First-principles data

With HISS, we obtain for a (100) slab of ordered Mg0.4Zn0.6S (I-4m2) (3.9 Å film) an ionization energy of 7.47 eV.

With GGA-PBEsol, we obtain for a (010) slab of CaTiF6 (C2/m) (11.6 Å film) an ionization energy of 8.74 eV.

Calculations on an atomically thin sheet of MoReS4 with HSE yield an ionization energy of 5.25 eV.

With HSEsol, we obtain for a (11-20) slab of Sr3Bi2 (P-3m1) (11.2 Å film) an ionization energy of 3.48 eV.

Calculations on a (100) slab of ordered In0.5Ga0.5N (Pmc21) (8.3 Å film) with r²SCAN yield an ionization energy of 5.49 eV.

With HSE06+D3, we obtain for a sheet of PtSe2Br2 (C2/m) (2 layers) an ionization energy of 6.46 eV.

With MS1, we obtain for a (100) slab of AgPb2ClBr4 (C2/m) (17.8 Å film) an ionization energy of 6.31 eV.

Calculations on a (010) slab of CsNa2F3 (Immm) (11.4 Å film) with HSE yield an ionization energy of 7.40 eV.

Calculations on a (010) slab of WSnS3Te (Imm2) (8.7 Å film) with vdW-DF2 yield an ionization energy of 4.85 eV.

Calculations on a (110) slab of zircon-type TmVO4 (5.0 Å film) with r²SCAN yield an ionization energy of 7.48 eV.

Calculations on the (010) surface of BaSn5Te6 (C2/m) (20.4 Å film) with r²SCAN yield an ionization energy of 4.93 eV.

With HSE, we obtain for a (010) slab of SrAu2SnS4 (I222) (19.0 Å film) an ionization energy of 5.96 eV.